- Ag4TiGeS6 (P1): optPBE-vdW (remark: doubtful) average electron effective mass 1.37 mₑ
- intermetallic SrHfAu2 (P4/mmm): HISS computed bandgap 0.0 eV
- intermetallic Ti2Ag (I4/mmm), -1% uniaxial strain along [100]: EAM (force field) E_strained − E_unstrained 0.573 meV/atom, uniaxial tensile stress (negative in compression) -1.058 GPa
- lanthanum yttrium lutetium oxide La2YLuO6 (P21/c): r²SCAN+D3(BJ)-ATM computed bandgap 4.8 eV
- ordered Mg0.5Zn0.5S0.75Te0.25 (R3m), +1.5% biaxial strain in the (0001) plane: BLYP min. optical phonon freq. at Γ (imag. as negative) 27.70 cm^-1
- magnesium molybdenum phosphide Mg3MoP4 (Pmn21): PET-OMAD-S (machine-learned potential) cell volume per atom 23 Å³ per atom
- Cu3Sn (P63/mmc), +1.5% shear strain between [1-100] and [11-20]: DFT-r2SCAN E_strained − E_unstrained 0.149 meV/atom, shear stress 0.280 GPa
- intermetallic Sr2Sn (Fm-3m), at 8 GPa: DFT-PBEsol (remark: doubtful: the gap is so narrow that the bands may be crossed or inverted) computed bandgap 0.1 eV